Calculated properties

Task: estimate the r²SCAN+rVV10 result for a Mo atom (bonded to 6 F, and to 2 O of the surface) of intact adsorbed MoF6 on hydroxylated m-HfO₂(1̄11) surface with terminal OH, bridging OH and H₂O coverages of 2.3, 2.3 and 2.3 nm⁻² (surface coverage 0.76 nm⁻²) (remark: a bond of the surface opens).
Answer: shortest bond length Mo-F 1.85 Å, longest bond length Mo-F 2.15 Å, shortest bond length Mo-O (to the surface) 1.91 Å, longest bond length Mo-O (to the surface) 2.08 Å and height above the adsorbate-free surface's top heavy atom 0.4 Å